Calculated properties

compound, symmetry, method, result
RuCoPtPd, Pmmm, DFT-PBEsol, density 14.29 g/cm³; mean distance to the nearest neighbour 2.648 Å; lattice constant a 3.744 Å; lattice constant b 3.747 Å; lattice constant c 3.824 Å; mean distance from the Ru site to its 12 nearest neighbours 2.667 Å
CaNi5Se6, C2/m, DFT-r2SCAN, density 6.493 g/cm³; mean distance to the nearest neighbour 2.415 Å; lattice constant a 6.985 Å; lattice constant b 10.14 Å; lattice constant c 6.365 Å; β of the conventional cell 113.6 °
GaVO4, Pnc2, DFT-r2SCAN, density 5.215 g/cm³; mean distance to the nearest neighbour 1.801 Å; lattice constant a 4.782 Å; lattice constant b 4.414 Å; lattice constant c 5.572 Å; mean distance from the V site to its 6 nearest neighbours 1.913 Å
Zr2FeIn, P4/mmm, DFT-PBEsol, density 7.878 g/cm³; mean distance to the nearest neighbour 2.816 Å; lattice constant a 3.157 Å; lattice constant c 7.468 Å; mean distance from the Zr site to its 13 nearest neighbours 3.006 Å